First-principles data

[r2SCAN meta-GGA] α-quartz SiO2 in P3221, interstitial F next to interstitial H, charge 0: QTAIM charge of a single O atom 4.2 Å away from the defect centre = -1.62 e, QTAIM charge of a single O atom 4.3 Å away from the defect centre = -1.61 e, QTAIM charge of a single O atom 4.5 Å away from the defect centre = -1.61 e, QTAIM charge of a single O atom 4.6 Å away from the defect centre = -1.61 e, QTAIM charge of a single Si atom 4.7 Å away from the defect centre = 3.23 e, QTAIM charge of a single Si atom 4.9 Å away from the defect centre = 3.24 e
[r²SCAN on r²SCAN+rVV10 geometries] hydroxylated (1̄11) surface of monoclinic HfO₂ with 2.3 terminal and 2.3 bridging OH groups per nm², O atom (bonded to C, and to Hf of the surface) of intact adsorbed butanal, adsorbed at a surface density of 0.76 × 10¹⁴ per cm² (remark: a bond of the surface opens): net Bader charge of the oxygen atom in the ground state = -1.25 e, net Bader charge of the core-ionized oxygen atom, core-hole charge included = -0.72 e, adsorbate Bader electron gain in the core-hole state (overstates charge transfer) = 0.33
[r2SCAN meta-GGA] α-alumina in R3̄c, Pt interstitial, q = 0: QTAIM charge of a single O atom 2.6 Å away from the defect centre = -1.64 e, QTAIM charge of a single Al atom 2.6 Å away from the defect centre = 2.51 e, q_Bader(O) averaged over 2 atoms 2.8 Å from the defect center = -1.67 e, QTAIM charge of a single O atom 2.9 Å away from the defect centre = -1.67 e, QTAIM charge of a single Al atom 2.9 Å away from the defect centre = 2.51 e, q_Bader(O) averaged over 2 atoms 3.3 Å from the defect center = -1.67 e